transition-state theory on r2SCAN+rVV10 run on O-covered TiN(111) (1 ML O in the sites the next N layer would occupy), 1/3 of the O carrying H, reaction O-H* + AlMe3 → O-AlMe2* + CH4 (AlMe3 = trimethylaluminium), 0.93 nm² periodic slab, gas held at 10 Pa (remark: this method missed its lab check on sticking probabilities) finished: Arrhenius activation energy of the reaction from the adsorbed state (250 °C) = 0.11 eV, log10 of the prefactor of the reaction from the adsorbed state in s⁻¹ (250 °C) = 13.0, log10 of the rate constant of the reaction from the adsorbed state in s⁻¹ (250 °C) = 11.9, log10 of the reverse rate constant in s⁻¹ (250 °C) = 4.9, log10 of the reaction probability per collision (250 °C) = 0.0